Simulation summary

1. complex of one oxygen vacancy and 2 hydrogen atoms near the a-Al2O3/a-InGaZnO4 interface, 6.4 Å into the a-InGaZnO4 from interface 1: TASK (remark: one site in one model; the glass itself may hold the carrier; the passivant doesn't stay bonded at the defect; includes a wider rearrangement of the stack; its depth differs with its charge; the same calculation in HSE06 missed its lab check) trap energy E_T − E_V for the +4/+2 transition, with respect to the a-InGaZnO4 valence band 1.78 eV
2. Σ11 (113) symmetric tilt grain boundary about the [1-10] axis in fluorite CoSi2, with Mn substituting for Si, number of solute atoms per unit GB area = 2.13 nm⁻²: PBEsol μ(Mn solute) 3.21 Bohr magnetons
3. non-crystalline Ga-Zn oxide of metal composition Ga:Zn = 1:1, Zn atom (bonded to 4 O at 1.90 to 2.06 Å), pristine structure from quench run 2: HSE06 on r2SCAN geometries (remark: such values missed their lab check; a learned potential made the glass) ⁶⁷Zn quadrupole coupling constant (C_Q) 22.2 MHz
4. isolated neutral Rb–Re atom pair, spin treatment: unrestricted, state: lowest found: scalar-relativistic r2SCAN ⟨S^2⟩ at 1.4 Å separation 2.01, ⟨S^2⟩ at 1.5 Å separation 2.01, ⟨S^2⟩ at 1.6 Å separation 1.01, ⟨S^2⟩ at 1.8 Å separation 1.01, ⟨S^2⟩ at 2 Å separation 2.19, ⟨S^2⟩ at 2.2 Å separation 6.07
5. gaseous V(OH)3⁺, doublet, cation of: trihydroxovanadium: ωB97X-D3(BJ) vibrational zero-point energy 1.058 eV, lowest harmonic vibrational wavenumber 49 cm⁻¹, harmonic wavenumber of the highest-frequency mode 3847 cm⁻¹
6. 2 QL α-In2Se3 film (octahedral sides in, tetrahedral sides out) sheared from AbBcA BaCcB to AbBcA CbAaC stacking order, vertical pressure P_z = 4 GPa, site labels in bottom-up order, uppercase anions: optB86b-vdW (remark: not checked against measurements; a layer's own planes slip at some shifts, so it may keep its form only by symmetry) a (fixed at the monolayer value) 4.047 Å, change in the potential step ΔV = V(vacuum above) − V(vacuum below) -123.6 mV, reversible 2D polarisation P_⊥ (half the absolute change in perpendicular dipole moment per unit area) 0.547 pC/m
7. gaseous Te(CF3)⁻, singlet, anion of: (trifluoromethyl)tellurium: ωB97X-D3(BJ) vibrational zero-point energy 0.355 eV, lowest harmonic vibrational wavenumber 257 cm⁻¹, harmonic wavenumber of the highest-frequency mode 1100 cm⁻¹
8. a-Ta2O5 with an OH site density of 4.7 sites/nm², reaction O-H* + MoO2Cl2 → O-MoO2Cl* + HCl at a full inhibitor layer of butanethiol (bound by BuSH + OH* → C4H9S* + H2O; 3.1 per nm²), less one molecule per cell,, slab cell with a surface area of 1.27 nm²: HSE06-D3(BJ)//r2SCAN+rVV10 (remark: not checked against measurements; an unconfirmed saddle; one patch of a glass that a learned potential made; the slab has a lower form) E_TS − E(separated reactants) -0.51 eV, activation energy from the adsorbed state 0.61 eV, E_TS(inhibited) − E_TS(uninhibited), each at its best site 0.86 eV